First-principles data

Hf₂LuRbO₆ (P-3m1) was studied in r2SCAN+rVV10, where its cell volume per atom equals 13.1 Å³/atom.
Within r2SCAN+D4, Cl2O7 (C2/c) is found to have an E_form of 0.17 eV atom⁻¹.
Within r2SCANh, SrI2 (Fm-3m) is found to have a calculated energy gap of 4.15 eV.
ThRhAs (Pnma) was studied in PBE, where its cell volume per atom equals 21.0 Å³/atom.
Within r2SCAN, Mo₂SnPbS₆ (Pc) is found to have a density of 5.32 g/cm³, an energy above the convex hull of competing phases of 24 meV/atom and a cohesive energy per atom of 4.30 eV atom⁻¹.
Within r2SCAN, CoO(OH) (C2/m) is found to have a density of 5.03 g/cm³, an energy above the convex hull of competing phases of -22 meV/atom and a cohesive energy per atom of 4.43 eV atom⁻¹. Experiment gives CoO(OH) (R-3m) a density of 4.6 g/cm³.
Within r2SCAN+U, VTiO₄ (P2/c) is found to have an E_form of -2.85 eV atom⁻¹.
MoFe₄Ra₃O₁₂ (C2) was studied in r2SCAN+U, where its E_form equals -2.25 eV atom⁻¹.
Al₃BO₆ (P31m) was studied in r2SCAN, where its calculated energy gap equals 6.47 eV.
CdAu₃ (Pm-3m) was studied in r2SCAN, where its density equals 16.21 g/cm³, its cohesive energy per atom equals 2.99 eV atom⁻¹ and its DOS at the Fermi level equals 0.29 per eV per atom.
Within HSE06, Ti₂Sc₂O₅Se₂ (I4/mmm) is found to have a cell volume per atom of 15.8 Å³/atom.
Within r2SCAN+rVV10, RbBiS2 (R-3m) is found to have a K0 of 44 GPa.